Calculated properties

- Mg4Pt2PdAu [R-3m, rhombohedral]: HSE06 (remark: doubtful: it includes the strain energy of another functional's geometry) formation energy from the elements -0.83 eV per atom
- TaMo3S7Te [P3m1], neutral Mo interstitial, 36-atom cell: r²SCAN+rVV10 density of electronic states g(E) within roughly 0.4 eV on either side of the Fermi level 0.253 states/eV per atom
- CuHfNS [R-3m, rhombohedral], (11-20) surface plane, 3.6 Å film: HSE06 theoretical Eg (direct) 1.896 eV
- Ta3W2Mo [Pm, monoclinic], neutral tungsten vacancy defect (8-fold site), 36-atom cell, from the pure elements: r²SCAN+D3(BJ) defect formation enthalpy ΔHf 4.49 eV
- CoPt5Cu4 [P4/mmm]: HSE06 density of electronic states g(E) within roughly 0.2 eV on either side of the Fermi level 0.372 states/eV per atom, spin polarisation of the electronic states near the Fermi level -9.00 %, maximum site-projected spin moment 2.420 Bohr magnetons
- tI32-BaGe3, barium-site strontium (12-fold site), 1 in 8: r2SCAN density of electronic states g(E) within roughly 0.4 eV on either side of the Fermi level 0.383 states/eV per atom
- gamma2-Mn5Al8 [R3m], Ir substituting for Al (next to 9 Al and 3 Mn), 1 in 16: r2SCAN (remark: doubtful: the cells may be in different spin or electronic states, so their differences needn't come from the stated change) substitution energy -2.88 eV
- CaPd2InGa, (100) thin film, about 9 Å thick (on the ordered crystal's own axes): N12 work function 3.50 eV
- GeSi6C [Pmm2, orthorhombic], neutral silicon vacancy defect (site 4 of 6), 32-atom cell: r2SCAN density of electronic states g(E) within roughly 0.4 eV on either side of the Fermi level 0.106 states/eV per atom
- La2CuAuIn6 [Amm2, orthorhombic]: PET-OMAD-S (machine-learned potential) maximum zone-centre vibrational frequency of the computational cell 218.4 cm-1, mixing energy relative to LaCuIn3 and LaAuIn3 in the I4mm structure 1.473 meV atom⁻¹
- ordered In0.5Ga0.5Se [Pmm2, orthorhombic], 2D slab, 2 layers: HSE06+D3 cleaving energy 0.19 J m⁻²
- Au2Cu2Sn [P4/mbm, tetragonal], (100) surface plane, 6.9 Å film: LDA (remark: doubtful) density of electronic states g(E) within roughly 0.2 eV on either side of the Fermi level 0.376 states/eV per atom